Computed values

oxygen interstitial (O_i) in amorphous In-Zn oxide with In:Zn = 1:3, charge 0, as a peroxide ion, with O bonded to Zn at 2.08 Å, In at 2.27 Å, and O bonded to Zn at 2.02 Å, Zn at 2.02 Å, Zn at 2.05 Å by DFT-r2SCAN (remark: a learned potential made the glass) => internuclear separation of the bonded O–O pair 1.489 Å, ω_max of the defect (harmonic, host fixed) 852 1/cm, avg. Bader charge per atom of that O -0.72 e
oxygen interstitial (O_i) in amorphous In-Zn oxide with In:Zn = 1:2, charge 0, as a peroxide ion, with O bonded to Zn at 2.05 Å, Zn at 2.05 Å, Zn at 2.09 Å, and O bonded to Zn at 2.04 Å, In at 2.19 Å by DFT-r2SCAN (remark: a learned potential made the glass) => internuclear separation of the bonded O–O pair 1.484 Å, ω_max of the defect (harmonic, host fixed) 869 1/cm, avg. Bader charge per atom of that O -0.71 e
interstitial oxygen in amorphous InGaZnO4, charge 0, as a peroxide ion, with O bonded to Ga at 1.94 Å, In at 2.21 Å, and O bonded to In at 2.10 Å, Zn at 2.17 Å by DFT-r2SCAN (remark: a learned potential made the glass) => internuclear separation of the bonded O–O pair 1.474 Å, ω_max of the defect (harmonic, host fixed) 900 1/cm, avg. Bader charge per atom of that O -0.70 e
interstitial O in amorphous Ga-Zn oxide (Ga:Zn = 1:5), charge 0, as a peroxide ion, with O bonded to Zn at 2.03 Å, Zn at 2.04 Å, and O bonded to Zn at 1.90 Å, Zn at 2.16 Å by DFT-r2SCAN (remark: a learned potential made the glass) => internuclear separation of the bonded O–O pair 1.495 Å, ω_max of the defect (harmonic, host fixed) 857 1/cm, avg. Bader charge per atom of that O -0.71 e
O2_i molecule in a-In-Ga-Zn-O at an In:Ga:Zn atomic ratio of 1:3:6, charge 0, as a triplet O2 molecule, with O bonded to no metal, and O bonded to no metal by DFT-r2SCAN (remark: a learned potential made the glass) => internuclear separation of the bonded O–O pair 1.208 Å, ω_max of the defect (harmonic, host fixed) 1566 1/cm, avg. Bader charge per atom of that O -0.05 e
self-trapped holes (a peroxide at charge +2) in amorphous In-Ga-Zn oxide (In:Ga:Zn = 1:4:1), charge +2, as a peroxide ion, with O bonded to Ga at 1.89 Å, Zn at 2.04 Å, Zn at 2.15 Å, and O bonded to Ga at 1.95 Å, Zn at 2.02 Å by DFT-r2SCAN (remark: a learned potential made the glass) => internuclear separation of the bonded O–O pair 1.506 Å, ω_max of the defect (harmonic, host fixed) 846 1/cm, avg. Bader charge per atom of that O -0.71 e
an interstitial O2 molecule in amorphous In-Ga-Zn oxide (In:Ga:Zn = 2:1:1), charge -1, as a superoxide ion, with O bonded to In at 2.28 Å, In at 2.33 Å, and O bonded to In at 2.38 Å, In at 2.43 Å by DFT-r2SCAN (remark: a learned potential made the glass) => internuclear separation of the bonded O–O pair 1.327 Å, ω_max of the defect (harmonic, host fixed) 1122 1/cm, avg. Bader charge per atom of that O -0.43 e
interstitial O2 molecule in a-InGaO with In:Ga = 3:1, charge -1, as a superoxide ion, with O bonded to In at 2.50 Å, and O bonded to In at 2.18 Å by DFT-r2SCAN (remark: a learned potential made the glass; in a larger cell the conduction band may take its electrons) => internuclear separation of the bonded O–O pair 1.320 Å, ω_max of the defect (harmonic, host fixed) 1168 1/cm, avg. Bader charge per atom of that O -0.39 e
interstitial O2 molecule in a-GaZnO with Ga:Zn = 1:1, charge 0, as a triplet O2 molecule, with O bonded to no metal, and O bonded to Zn at 2.39 Å by DFT-r2SCAN (remark: a learned potential made the glass) => internuclear separation of the bonded O–O pair 1.209 Å, ω_max of the defect (harmonic, host fixed) 1559 1/cm, avg. Bader charge per atom of that O -0.04 e
interstitial O in amorphous In-Ga-Zn-O with an In:Ga:Zn atomic ratio of 3:1:1, charge 0, as a peroxide ion, with O bonded to In at 2.11 Å, In at 2.11 Å, and O bonded to Zn at 2.06 Å, In at 2.15 Å by DFT-r2SCAN (remark: a learned potential made the glass) => internuclear separation of the bonded O–O pair 1.478 Å, ω_max of the defect (harmonic, host fixed) 886 1/cm, avg. Bader charge per atom of that O -0.69 e
an interstitial O2 molecule in amorphous In-Ga-Zn oxide (In:Ga:Zn = 4:1:1), charge -1, as a superoxide ion, with O bonded to In at 2.22 Å, In at 2.65 Å, and O bonded to In at 2.32 Å by DFT-r2SCAN (remark: a learned potential made the glass) => internuclear separation of the bonded O–O pair 1.316 Å, ω_max of the defect (harmonic, host fixed) 1189 1/cm, avg. Bader charge per atom of that O -0.38 e
+2 charged peroxide defect (self-trapped holes) in amorphous indium gallium zinc oxide (In:Ga:Zn = 5:1:6), charge +2, as a peroxide ion, with O bonded to Zn at 1.95 Å, Zn at 2.07 Å, and O bonded to In at 2.16 Å, Zn at 2.28 Å by DFT-r2SCAN (remark: a learned potential made the glass; the holes would rather be in the valence band) => internuclear separation of the bonded O–O pair 1.504 Å, ω_max of the defect (harmonic, host fixed) 821 1/cm, avg. Bader charge per atom of that O -0.70 e